Calculated properties

According to DFT (r2SCAN), Al on Ru's site at the I1 stacking fault on (0001) in Ru [P63/mmc] (remark: this method missed its lab check; the reference site may not be converged) has a change in the fault energy per 1% of sites (estimated for a dilute random solution) of -13.4 mJ/m².
At the DFT (r2SCAN) level, Y_Rh at the (111) intrinsic stacking fault in Rh [Fm-3m] (remark: this method missed its lab check) shows a change in the fault energy per 1% of sites (estimated for a dilute random solution) of -21.1 mJ/m².
At the DFT (r2SCAN) level, Zr on Cu's site at the intrinsic stacking fault on (111) in Cu [Fm-3m] (remark: this method missed its lab check) shows a change in the fault energy per 1% of sites (estimated for a dilute random solution) of -3.3 mJ/m².
At the DFT (r2SCAN) level, Cd substituting for Pt at the (111) coherent twin boundary in Pt [Fm-3m] (remark: this method missed its lab check) shows a change in the fault energy per 1% of sites (estimated for a dilute random solution) of -3.1 mJ/m².